DFT results

[r2SCAN] RhNiTa2 [I4/mmm]: bare intraband plasma frequency ħω_p = 6.28 eV, lowest unscreened intraband plasma energy over electric-field directions = 6.12 eV, lowest plasmon energy = 15.47 eV, negative of the ratio of the real to the imaginary part of the permittivity at 633 nm = 0.29, solar-weighted absorptance of an optically thick sample = 34 %, visible light transmittance of a 10 nm film = 17 %
[HSE06] SbO2F [Cc]: calculated band gap = 3.23 eV
[r2SCAN+rVV10] MgCsSbTe3 [Cmc21]: electron effective mass along the c axis = 0.070 m0, conduction-band effective mass along a = 1.7 m0
[r2SCAN shifted to the HSE06 gap] Na6PoO5 [I4mm]: long-wavelength refractive index = 1.90, ion-clamped dielectric constant = 3.62, index of refraction at 589 nm = 2.00, long-wavelength birefringence = 0.000, 589 nm birefringence = 0.035, Abbe number V_d = 11
[r2SCAN] AlTc2Zr3 [P4/mmm]: reflectivity at 450 nm = 58 %, reflectivity at 550 nm = 56 %, reflectivity at 633 nm = 53 %, reflectivity at 650 nm = 53 %
[r2SCAN+rVV10 shifted to the HSE06 gap] CaGa2Br4 [C2/m]: long-wavelength refractive index = 2.21, ion-clamped dielectric constant = 4.88, index of refraction at 589 nm = 2.36, long-wavelength birefringence = 0.208, 589 nm birefringence = 0.338, Abbe number V_d = 9.3
[r2SCAN] Ir3YSi7 [R-3c]: interband threshold energy E_ib = 0.74 eV, solar-weighted absorptance of an optically thick sample = 53 %, visible light transmittance of a 10 nm film = 25 %, bandwidth of hyperbolic dispersion = 0.00 eV, average interband ε₂ between 800 and 2500 nm = 5.5
[r2SCAN+rVV10] ScPaSr2As4 [P2/m]: Pa 6d electron count per atom (filled states) = 2.9, Pa 5f electron count per atom (filled states) = 1.6, Pa 5f-band center vs. VBM (occupied states) = -0.97 eV, Sc 3d electron count per atom (filled states) = 1.6, As 4s electron count per atom (filled states) = 1.6, As 4s-band center vs. VBM (occupied states) = -9.69 eV